Computed values

harmonic transition-state theory on RPBE//rev-vdW-DF2 gives Al(CH₃)₃I* → Al(CH₃)₃* + I* on Mo(111) a log10 k_fwd (s⁻¹) at 200 °C of 9.6, a log10 k_fwd (s⁻¹) at 300 °C of 10.1, a log10 k_fwd (s⁻¹) at 400 °C of 10.4 and a log10 of the reverse reaction rate per site in s⁻¹ at unit coverages and 300 °C of -6.2.
harmonic transition-state theory on rev-vdW-DF2 gives the reaction MoH2Cp2* → MoH2(Cp)* + (Cp)* on Si-terminated hexagonal MoSi2(10-11) (remark: this method missed its lab check on barriers; DFT didn't follow the whole path) a log10 k_fwd (s⁻¹) at 200 °C of 1.7, a log10 k_fwd (s⁻¹) at 300 °C of 3.8, a log10 k_fwd (s⁻¹) at 400 °C of 5.3, a log10 of the reverse reaction rate per site in s⁻¹ at unit coverages and 300 °C of -10.6 and a log10 of the fraction of gas-phase collisions with the surface that lead to reaction at 300 °C of -2.8.
harmonic transition-state theory on RPBE//rev-vdW-DF2 gives the reaction CH2CO* → CH2C* + O* on Pt(111) a log10 k_fwd (s⁻¹) at 200 °C of -14.4, a log10 k_fwd (s⁻¹) at 300 °C of -9.7, a log10 k_fwd (s⁻¹) at 400 °C of -6.5, a log10 of the reverse reaction rate per site in s⁻¹ at unit coverages and 300 °C of 0.3 and a log10 of the fraction of gas-phase collisions with the surface that lead to reaction at 300 °C of -18.2.
harmonic transition-state theory on rev-vdW-DF2 gives the reaction SiCl3* → SiCl2* + Cl* on Si-terminated NbSi2(10-12) (remark: this method missed its lab check on barriers) a log10 k_fwd (s⁻¹) at 200 °C of 11.2, a log10 k_fwd (s⁻¹) at 300 °C of 11.4, a log10 k_fwd (s⁻¹) at 400 °C of 11.6 and a log10 of the reverse reaction rate per site in s⁻¹ at unit coverages and 300 °C of 7.9.
harmonic transition-state theory on RPBE//rev-vdW-DF2 gives the reaction Ti(N(CH3)2)2(HCl)(NH2)* → Ti(N(CH3)2)2(NH2)* + HCl* on N/Ti-terminated TiN(100) (remark: only an estimate, as no saddle converged; a reactant or product has no intact minimum; further bonds break past the saddle) a log10 k_fwd (s⁻¹) at 200 °C of 13.0, a log10 k_fwd (s⁻¹) at 300 °C of 13.1 and a log10 k_fwd (s⁻¹) at 400 °C of 13.1.
harmonic transition-state theory on optB88-vdW//rev-vdW-DF2 predicts that the reaction Co(tmeda)Cl2* → Co(CH3N(CH2)CH2CH2N(CH3)CH3)Cl2* + H* on Si-terminated CoSi2(111) (tmeda: tetramethylethylenediamine) (remark: the same calculation in rev-vdW-DF2 missed its lab check on barriers) has a log10 k_fwd (s⁻¹) at 200 °C of 2.9, a log10 k_fwd (s⁻¹) at 300 °C of 4.6, a log10 k_fwd (s⁻¹) at 400 °C of 5.8, a log10 of the reverse reaction rate per site in s⁻¹ at unit coverages and 300 °C of 4.5 and a log10 of the fraction of gas-phase collisions with the surface that lead to reaction at 300 °C of 0.0.
harmonic transition-state theory on RPBE//rev-vdW-DF2 predicts that the reaction Ir(CH2CHCH)(CO)3* → Ir(CO)3* + CH2CHCH* on Al/Ir-terminated IrAl(110) has a log10 k_fwd (s⁻¹) at 200 °C of 7.6, a log10 k_fwd (s⁻¹) at 300 °C of 8.3, a log10 k_fwd (s⁻¹) at 400 °C of 8.8 and a log10 of the reverse reaction rate per site in s⁻¹ at unit coverages and 300 °C of 3.7.
harmonic transition-state theory on optB88-vdW//rev-vdW-DF2 gives SiHF₂* → SiF₂* + H* on the Si/Ti-terminated C54-TiSi₂(131) surface (lattice parameters a < b < c) (remark: the same calculation in rev-vdW-DF2 missed its lab check on barriers) a log10 k_fwd (s⁻¹) at 200 °C of 7.7, a log10 k_fwd (s⁻¹) at 300 °C of 8.8, a log10 k_fwd (s⁻¹) at 400 °C of 9.5 and a log10 of the reverse reaction rate per site in s⁻¹ at unit coverages and 300 °C of 9.5.
harmonic transition-state theory on optB88-vdW//rev-vdW-DF2 predicts that the reaction Al(EtCp)Cl* → AlCl* + (EtCp)* on Al/Co-terminated CoAl(110) (remark: the same calculation in rev-vdW-DF2 missed its lab check on barriers) has a log10 k_fwd (s⁻¹) at 200 °C of 8.2, a log10 k_fwd (s⁻¹) at 300 °C of 9.1, a log10 k_fwd (s⁻¹) at 400 °C of 9.7 and a log10 of the reverse reaction rate per site in s⁻¹ at unit coverages and 300 °C of 8.5.
harmonic transition-state theory on RPBE//rev-vdW-DF2 gives loss of one Br atom from adsorbed Al(C₂H₅)₃Br to the surface, forming Al(C₂H₅)₃* and Br*, on Al-terminated Al₃Ti(110) (remark: a reactant or product has no intact minimum) a log10 k_fwd (s⁻¹) at 200 °C of 9.4, a log10 k_fwd (s⁻¹) at 300 °C of 10.1 and a log10 k_fwd (s⁻¹) at 400 °C of 10.5.
harmonic transition-state theory on rev-vdW-DF2 gives the reaction H2O* + I* → HI* + OH* on Ir(111) (remark: this method missed its lab check on barriers) a log₁₀(k1/s⁻¹), forward step, per site with θ = 1 for each adsorbed reactant, T = 200 °C of -8.9, a log₁₀(k1/s⁻¹), forward step, per site with θ = 1 for each adsorbed reactant, T = 300 °C of -5.2, a log₁₀(k1/s⁻¹), forward step, per site with θ = 1 for each adsorbed reactant, T = 400 °C of -2.7 and a log10 of the reverse reaction rate per site in s⁻¹ at unit coverages and 300 °C of 11.7.
harmonic transition-state theory on optB88-vdW//rev-vdW-DF2 predicts that the reaction Al(Me-amd)(CH3)* → Al(Me-amd)* + CH3* on Al-terminated θ-CuAl2(001) precovered with 8.2 N per nm² (1.46 nm² cell, Me-amd: N,N'-dimethylacetamidinate) (remark: the same calculation in rev-vdW-DF2 missed its lab check on clean surfaces' barriers; the surface itself rearranges; the saddle has no imaginary mode on a rigid slab; the search may have missed a lower arrangement of the layer; may include a further rebuilding of the surface) has a log10 k_fwd (s⁻¹) at 200 °C of -2.5, a log10 k_fwd (s⁻¹) at 300 °C of 0.1, a log10 k_fwd (s⁻¹) at 400 °C of 1.9 and a log10 of the reverse reaction rate per site in s⁻¹ at unit coverages and 300 °C of 6.9.